Computed values

Q: What does r2SCAN give for an O atom (bonded to 1 In, 1 Ga and 1 Zn; 3.10 Å from the defect) at an O vacancy holding one H (charge +1; as H on metal; the missing O was bonded to 2 In, 1 Ga and 1 Zn; nearest metals Zn at 2.0 Å, In at 2.2 Å, In at 2.3 Å, Ga at 2.5 Å and In at 3.3 Å) in amorphous In-Ga-Zn oxide (In:Ga:Zn = 1:2:1) (remark: such values missed their lab check; a learned potential made the glass)?
A: The C_Q (e²qQ/h) of ¹⁷O is 2.63 MHz and the quadrupolar asymmetry parameter ηQ is 0.18.

Q: What does PBE0-D3(BJ)//ωB97X-D3(BJ) give for the gas-phase dissociation TiCl3(dmp) → TiCl3 + dmp (dmp: 3-dimethylaminopropyl) (remark: not checked against measurements)?
A: The bond dissociation energy (BDE) at 0 K is 2.67 eV.

Q: What does PBE0-D4//rev-vdW-DF2 give for solid In3(C2H6Sb)3(Me)6 (C2H6Sb has SMILES [CH3][Sb-][CH3]) (molecular solid, P21/c, 4 f.u. per primitive cell) (remark: the same calculation in rev-vdW-DF2 missed its lab check on differences between like compounds; melting and decomposition are ignored; this method overstates metal-organics' vapor pressures, on average over tenfold; a very soft mode may overstate the entropy and pressure)?
A: The log10 of the 50 °C saturation vapor pressure in Pa is -0.2.

Q: What does HSE06 give for interstitial Ta in alpha-Al2O3 in R-3c (charge +1, spin 1, about S6 symmetry, nucleus: Al with 6 O at 1.83 to 1.98 Å, 3.69 Å from the atom with the most spin, mean of 6 alike) (remark: the isotropic part lacks core polarization)?
A: The isotropic hyperfine parameter a for ²⁷Al is 6.92 MHz and the ²⁷Al anisotropic hyperfine constant b (A∥ = a + 2b) is 0.61 MHz.

Task: estimate the HSE06 result for a substitutional Ru impurity at the Bi site in BiSbTe3 in No. 10 (alloy with ordered site occupancies) (remark: an unsure finite-size correction; spin-orbit coupling matters here, and is left out; less sure for a partly filled d or f shell; this method missed its lab check).
Answer: acceptor ionization energy (0/-) 0.03 eV and (0/-) defect level below the bottom of the conduction band 0.60 eV

Task: estimate the PBEsol ΔSCF on r2SCAN+rVV10 geometries result for a surface Si atom (bonded to 3 Si, and to S of the adsorbate; level with the adsorbate-free surface's top heavy atom) beside reacted atomic S (turned into SH (with H from the slab, on Si)) on hydrogen-terminated silicon (111) with one hydrogen atom on each outermost silicon atom (surface coverage 0.87 nm⁻²) (remark: its lab check passed, but had no case like this; other products may be lower).
Answer: Si 2p3/2 core ionization energy (relative to the vacuum level of the surface with no adsorbate, calibrated using one experimental peak) 104.63 eV and Si 2p3/2 relative binding energy (substrate line set to zero) 0.51 eV

Task: estimate the PBEsol result for the band of the antisymmetric N-H stretch of weakly hydrogen-bonded NH2 bonded to Si (3 modes per cell) at the reacting site before the step N-H* + SiPh(OMe)3 → N-SiPh(OMe)2* + MeOH on β-Si3N4(0001) covered with NH2 (6.0 nm⁻²) and NH (6.0 nm⁻²) (A_cell = 1.5 nm²).
Answer: mean bond length ⟨r⟩ of the stretching bonds 1.023 Å

Q: What does r2SCAN on HSE06 geometries give for a pair made of a substitutional Fe impurity at the Ga site and the N self-interstitial in α-GaN (charge -1, spin 3/2, about Cs symmetry, nucleus: N with 3 Ga at 1.91 Å and 1 Fe at 2.10 Å, 2.1 Å from the atom with the most spin) (remark: in a test radical the isotropic part was over 25% off the all-electron value)?
A: The isotropic part of the nitrogen-14 hyperfine tensor is 8.02 MHz and the axial part b of the ¹⁴N hyperfine interaction (A∥ = a_iso + 2b) is 1.02 MHz.